- monoclinic HfO2 (space group P21/c), interstitial Ti, in the lowest form on its migration path: r²SCAN (remark: a rival form or path lies close; not checked against measurements) lowest principal value of the elastic dipole (positive if it expands the crystal) (charge +4, Fermi level at the valence band top) 4.0 eV, middle principal value of the elastic dipole (positive if it expands the crystal) (charge +4, Fermi level at the valence band top) 17.0 eV, highest principal value of the elastic dipole (positive if it expands the crystal) (charge +4, Fermi level at the valence band top) 29.1 eV
- 4H-SiC (space group #186), H-H pair (H_{i}–H_{i}), lowest-energy configuration for each charge state: DD-r2SCAN (remark: the pair may not be bound; not checked against measurements) lowest principal value of the elastic dipole (positive if it expands the crystal) (charge -2, Fermi level at the valence band top) 3.7 eV, middle principal value of the elastic dipole (positive if it expands the crystal) (charge -2, Fermi level at the valence band top) 4.7 eV, highest principal value of the elastic dipole (positive if it expands the crystal) (charge -2, Fermi level at the valence band top) 16.2 eV